First-principles data

When VSe2 (P-3m1, #164) (under +1.5% of biaxial strain in the (0001) plane) is calculated with r²SCAN, the density of states N(E) averaged over approximately EF ± 0.4 eV is 0.506 states/eV per atom and the largest on-site spin moment is 1.179 μB.